Within DFT-PBEsol, CaAg2Se2 (space group No. 164) is found to have a bulk modulus of 61 GPa.
The (10-10) surface of La3RhAl3Sn2 (space group No. 189) (film thickness 12.9 Å) was studied in hybrid DFT (HSE06) (remark: doubtful: it includes the strain energy of another functional's geometry), where its surface energy per unit area equals 0.89 J/m^2.
Ca2SiTe2Se2 (space group Cmmm) was studied in DFT-PBEsol (remark: doubtful: the cell and its end members may not have kept one structure), where its ΔH_mix relative to Ca2SiSe4 (Cmmm) and Ca2SiTe4 (Cmmm) equals 60.07 meV/atom.
Li6AsPS2Se6 (space group No. 8) was studied in PET-OMAD-S (machine-learned potential), where its Voigt–Reuss–Hill shear modulus equals 8.74 GPa, its E_Hill equals 23.85 GPa, its maximum zone-centre phonon frequency ω_max of the modelled cell equals 513.9 cm-1, its ΔH_mix relative to Li3PSSe3 (Cm) and Li3AsSSe3 (Cm) equals 0.278 meV/atom, its Poisson's ratio (Hill) equals 0.364 and its polycrystalline P-wave velocity equals 3.553 km s⁻¹.
A neutral vacant Al site (VAl) (next to 8 Al, 2 Mo and 2 Ti) in TiWMoAl9 (space group No. 42) (pure-element reservoirs, 36-atom supercell) was studied in OFR2 (remark: doubtful: it includes the strain energy of another functional's geometry), where its defect formation energy equals 1.42 eV.
Te substituting for S in SnS2 (space group C2/m) (1 in 24) was studied in HSE06+D3(BJ), where its computed widest gap in the density of states around EF equals 2.667 eV and its computed gap between the highest occupied and lowest unoccupied levels equals 2.667 eV. When undoped SnS2 (berndtite, P-3m1) is measured, the band gap is 2.1 eV.
Within HISS, the (010) surface of Mg6Pd5Sn (space group No. 71) (film thickness 10.0 Å) is found to have a workfunction of 3.28 eV.
Within DFT (r2SCAN), neutral antisite B on the C sublattice (BC) in YPdBC (space group No. 129) (pure-element reservoirs, 32-atom supercell) is found to have a defect formation energy of 1.32 eV.
Within r²SCAN+SOC, Ca substituting for Mg in MgLaCuZn (space group F-43m) (1 in 8) (remark: doubtful) is found to have a substitutional energy of 0.28 eV.
Within BLYP+D3(BJ), the (111) surface of Cs2PoI6 (space group Fm-3m) (13.5 Å film) is found to have a surface energy per unit area of 0.25 J/m^2.
A neutral vacant Mo site (VMo) in TiTaWMo (space group No. 216) (pure-element reservoirs, 32-atom supercell) was studied in DFT-PBEsol, where its defect formation energy equals 2.84 eV.
The (11-20) surface of Hf4C3 (space group No. 166) (film thickness 8.2 Å) was studied in rVV10, where its electronic density of states near the Fermi level (within about 0.2 eV) equals 0.489 states/eV per atom.
Within hybrid DFT (HSE06), the (11-20) surface of Cs3Cl2Br (space group No. 164) (film thickness 12.4 Å) is found to have a valence band maximum below the vacuum level of 6.03 eV.
The (001) surface of LaVO4 (space group No. 88) (film thickness 14.8 Å) was studied in hybrid DFT (HSE06), where its valence band maximum below the vacuum level equals 7.82 eV.
Within DFT-PBEsol, the (11-20) surface of InSnBr3 (space group No. 161) (film thickness 15.9 Å) is found to have a mean nearest-neighbour (NN) spacing of 2.849 Å, a film thickness (nucleus to nucleus) of 14.24 Å and a shortest interatomic distance of 2.661 Å.
Within r²SCAN+SOC, the (11-20) surface of LaYGeSe (space group No. 160) (film thickness 6.3 Å) (remark: doubtful: it includes the strain energy of another functional's geometry) is found to have a surface energy per unit area of 1.27 J/m^2.